Simulation summary

## SiO2 on Si0.75Ge0.25(001) pseudomorphic to Si, O atom (bonded to 2 Si at 1.63 to 1.65 Å with an angle of 132°; 3.3 Å from the defect's centre; 1.8 Å into the amorphous SiO2 from the interface) at an O vacancy (charge 0; 0.3 Å into the Si0.75Ge0.25 from the interface) in a stack
r2SCAN ΔSCF on HSE06 geometries results
remark: atoms' shifts narrowly missed their lab check; one small model of the interface; the alloy is an ordered stand-in
O 1s core-level shift with respect to the mean binding energy in the interior of a-SiO2 without the defect: -0.76 eV

## amorphous multicomponent oxide with In, Ga and Zn cations in a mole ratio of 3:1:1, In atom (bonded to 4 O and 1 H; to 5 O without the defect; 1.99 Å from the defect) at an O vacancy holding one H (charge +1; as H on metal; the missing O was bonded to 3 In; nearest metals In at 2.1 Å, In at 2.1 Å, In at 2.1 Å, Ga at 3.5 Å and In at 3.8 Å)
r2SCAN results
remark: such values missed their lab check, which had only other elements; a learned potential made the glass
indium-115 quadrupolar coupling C_Q: -119 MHz
quadrupolar asymmetry: 0.74

## gaseous TiOI2, name: diiodooxotitanium
ωB97M-V//ωB97X-D3(BJ) results
I(5p) character of the hole left by vertical ionisation: 95 %
√⟨r²⟩ of the orbital emptied upon vertical ionization: 2.3 angstrom

## reaction 8/3 MoSi2(s) + Mo(C6H6)2(g) → 11/3 MoC(s) + 16/3 SiC(s) + 3 CH4(g)
RPBE//rev-vdW-DF2 results
remark: this method missed its lab check, putting depositions too far uphill
ΔEel for the reaction: -3.24 eV
reaction free energy at 200 °C with each gas at 1 bar: -4.54 eV
reaction free energy at 300 °C with each gas at 1 bar: -4.73 eV
reaction free energy at 400 °C with each gas at 1 bar: -4.93 eV